trigonal La₂Pd₆Al (No. 164), (101̄0) face, 19.8 Å film
functional: r2SCAN
surface energy: 1.34 J/m²

Cu2CdSnTe4 (I-42m)
functional: HSE06
computed HOMO-LUMO gap: 0.689 eV

orthorhombic CaO₂ (calcium peroxide) (No. 33), (100) face, 7.0 Å film
functional: HSE06
E_vac − E_CBM: 1.23 eV

ZrP₂O₆F₂, V_{F}[0] center in a sheet, 33-atom cell
functional: HISS
computed largest spacing between adjacent energy levels near the Fermi level: 4.206 eV
computed HOMO-LUMO gap: 4.206 eV
total spin magnetic moment of the cell: 1 μB
largest local spin magnetic moment μ_spin: 0.156 μB

B1 lead(II) telluride, Mn_{Pb} center, 1 in 16
functional: optB88-vdW+U
total spin magnetic moment of the cell: 5.004 μB
largest local spin magnetic moment μ_spin: 4.567 μB

C54 TiSi2 (Fddd), Er substituting for Ti, 1 in 12
functional: r2SCAN
near-Fermi-level density of states (DOS, window half-width ≈ 0.4 eV): 0.375 states/eV per atom
spin polarization around the Fermi energy: -1.50 %
total spin magnetic moment of the cell: 3.028 μB
largest local spin magnetic moment μ_spin: 3.001 μB

orthorhombic Zr₂Co₂Al (No. 71)
functional: SevenNet-l3i5 (machine-learned potential)
Hill-averaged shear modulus GH: 22.32 GPa
Hill-averaged Young's modulus: 63.39 GPa
Poisson's ratio (Voigt–Reuss–Hill average): 0.420
longitudinal wave speed cL in a polycrystal: 4.914 km s⁻¹
transverse elastic wave velocity in the polycrystal: 1.824 km s⁻¹
elastic-constant Debye temperature TD: 243.6 K

monoclinic Si₄CSnGe₂ (No. 8)
functional: PBEsol
volume: 19.3 Å³/atom

SbGaSe₂Te, free-standing 2D crystal
functional: PBEsol
remark: doubtful
IP: 5.41 eV

SrCuTaS4 (P21/m)
functional: r2SCAN
lattice parameter along the a axis: 5.667 angstrom
lattice constant b: 8.628 angstrom
lattice parameter c: 7.641 angstrom
ρ: 4.144 g/cm3
mean NN distance: 2.380 angstrom
cell angle beta (conventional cell): 99.02 °

VHfTaC3 (I4mm), (110) surface, 4.4 Å film
functional: r2SCAN+D3(BJ)
work function: 3.27 eV

orthorhombic Zr₃AlN (No. 63), Ta_{Zr} center (14-fold site), 1 in 18
functional: r2SCAN
substitutional energy: 0.83 eV